Within r²SCAN, CsMnO6At in P312 is found to have a maximum local spin moment of 2.732 Bohr magnetons.
Within HSE, the (110) facet of Cr<sub>2</sub>Rh<sub>3</sub>Zn in #123 (8.5 Å thick) (remark: doubtful) is found to have a workfunction of 4.42 eV.
PdAg4Zn5 in P4/mmm was studied in r²SCAN, where its atomic volume equals 15.2 A^3/atom.
AlAs<sub>6</sub>Ga<sub>3</sub>In<sub>2</sub> in #25 was studied in LDA, where its calculated occupied-unoccupied gap equals 0.026 eV.
Within r²SCAN, the (110) facet of BaSr<sub>2</sub>Zn in #123 (8.4 Å thick) is found to have an E<sub>surf</sub> of 0.40 J/m^2.
alpha-NaVO3 in C2/c was studied in r²SCAN+D3(BJ), where its E<sub>f</sub> equals -2.50 eV atom⁻¹. As measured, it has a formation enthalpy of -1147.7 kJ/mol, or -2.379 eV/atom (298 K).
A P<sub>O</sub> center (next to 1 Mg and 3 Nb) in Mg<sub>3</sub>Nb<sub>6</sub>O<sub>11</sub> in #164 (1/22 substitution) was studied in MS0 (remark: doubtful: it includes the strain energy of another functional's geometry), where its ΔE<sub>sub</sub> equals 5.75 eV.
Within MS-B86bl, the (100) surface of YPt3As in I4mm (10.0 Å film) (remark: doubtful: it includes the strain energy of another functional's geometry) is found to have an E<sub>surf</sub> of 1.48 J/m^2.
Within r²SCAN, Mg<sub>8</sub>S<sub>6</sub>SeTe in #121 is found to have an E<sub>f</sub> of -1.53 eV atom⁻¹.
Within r²SCAN+D3(BJ)-ATM, the (10-10) surface of Rh2Ga2Ge in P-3m1 (7.2 Å film) is found to have a workfunction of 4.61 eV.
InPd<sub>3</sub> in #221 was studied in WC, where its density of states within about 0.4 eV of the Fermi energy equals 0.737 states/eV per atom.
Within r²SCAN, Fe<sub>11</sub>Ir<sub>4</sub>Mn in #221 is found to have a calculated density of 11.61 g/cm^3, a mean distance to the closest neighbouring atom of 2.543 Å, a cell length a of 5.903 Å, a mean interatomic distance between iron and its 8 nearest neighbouring atoms of 2.554 Å and a mean interatomic distance between manganese and its 8 nearest neighbouring atoms of 2.583 Å.
A Ru<sub>Rh</sub> center in FeNi<sub>2</sub>O<sub>6</sub>Rh in #146 (1/4 substitution) was studied in r²SCAN+rVV10 (remark: doubtful), where its M<sub>tot</sub> per cell equals 27 Bohr magnetons and its maximum local spin moment equals 3.852 Bohr magnetons.
Cl<sub>2</sub>Si in #62 was studied in LDA, where its calculated largest eigenvalue gap in the neighborhood of the Fermi level equals 1.720 eV and its calculated occupied-unoccupied gap equals 1.720 eV.
A neutral Pd vacancy (4-fold site) in RbPd2F5 in Imma (32-atom cell, from the pure elements) was studied in HSE (remark: doubtful: it includes the strain energy of another functional's geometry), where its E<sub>f</sub> equals -2.80 eV.
Within HSE, Li2TiF6 in P42/mnm is found to have a cell length a of 4.652 Å and a c-axis length of 8.946 Å. In the lab, it shows a = 4.63 Å (trirutile).
A neutral V<sub>Ga</sub> center (next to 1 In and 3 Se) in Ga<sub>2</sub>InSe<sub>2</sub>Te in #156 (48 atoms per supercell) was studied in r²SCAN+D3(BJ), where its mean outward relaxation of the nearest neighbours around the defect equals -0.506 Å and its maximum host-atom displacement Δr<sub>max</sub> equals 1.153 Å.
Within MS1, Ag<sub>4</sub>S<sub>6</sub>SeTeTl<sub>4</sub> in #1 (remark: doubtful: it includes the strain energy of another functional's geometry) is found to have an E<sub>f</sub> of -0.12 eV atom⁻¹.
Within GGA-PBEsol, a neutral V<sub>Re</sub> center in B<sub>2</sub>PuRe in #62 (32-atom cell, chemical potentials of the pure elements) is found to have an E<sub>f</sub> of 2.60 eV.
O<sub>4</sub>VZr in #13 was studied in SOGGA11, where its calculated largest eigenvalue gap in the neighborhood of the Fermi level equals 2.046 eV and its calculated occupied-unoccupied gap equals 0.000 eV.
Within r²SCAN+rVV10, the (110) surface of Ta3WMn2 in P4/mmm (8.7 Å film) is found to have an E<sub>surf</sub> of 3.44 J/m^2.
Within HSE06+D3, an atomically thin sheet of Hf<sub>3</sub>S<sub>9</sub>TeZr<sub>2</sub> in #8 (1 layer thick) is found to have a CBM depth below vacuum of 4.90 eV.
Within HSE03, a (10-10) slab of CoPt (thickness ~9 Å, Al replacing the outermost Pt atoms) is found to have a workfunction of 4.96 eV.
CeNiSi<sub>4</sub> in #63 was studied in OFR2 (remark: doubtful: it includes the strain energy of another functional's geometry), where its E<sub>f</sub> equals -0.43 eV atom⁻¹.